Sn2Ni [Fm-3m]; DFT (LDA); density of states within about 0.2 eV of the Fermi level 0.412 states/eV per atom; mean Fermi velocity 8.475 10⁵ m/s; shear modulus (Hill average) 38.87 GPa; Young's modulus (Hill average) 104.2 GPa; elastic constant C11 178.4 GPa; elastic constant C12 73.97 GPa
ScSbFe2O6 [R3]; PET-OMat-S (machine-learned potential) (remark: not the ground state; without LO-TO splitting); highest zone-center phonon 662 cm⁻¹
FeCrTi2 [Fm-3m]; DFT-PBEsol; volume 13.0 Å³ per atom
BaP3 [C2/m]; PET-OMat-S (machine-learned potential); volume 25.4 Å³ per atom
RhTi2Mg [P4mm], at a pressure of 6 GPa; HISS; computed band gap 0.00 eV
InCuCa2 [P4/mmm]; DFT (LDA) (remark: doubtful); mean Fermi velocity 4.573 10⁵ m/s
PtZrHfS6 [P3m1]; rVV10; elastic constant C13 15.31 GPa; elastic constant C33 41.73 GPa; elastic constant C44 12.97 GPa; Poisson's ratio (Hill average) 0.236
CoRhPt4Al6 [I4/mmm]; DFT-PBEsol; elastic constant C33 196.5 GPa; elastic constant C44 89.39 GPa; Poisson's ratio (Hill average) 0.352; longitudinal speed of sound in a polycrystal 4.844 km/s; transverse speed of sound in a polycrystal 2.316 km/s; elastic Debye temperature 324.0 K
ordered Mg0.25Cd0.25Zn0.5S [P-42m], biaxially strained by -1% in the (001) plane; DFT (r2SCAN); energy relative to the unstrained cell 0.983 meV/atom; mean in-plane stress, positive in tension -0.735 GPa
In3AlAsP3 [Pmm2]; hybrid DFT (HSE06); volume 24.9 Å³ per atom
AuWSe4 [P2/m], fixed CrAuSe4 cell; hybrid DFT (HSE06); density of states within about 0.4 eV of the Fermi level 0.333 states/eV per atom
Al2GaAs3 [Pmn21]; DFT-PBEsol; computed smallest direct gap 1.281 eV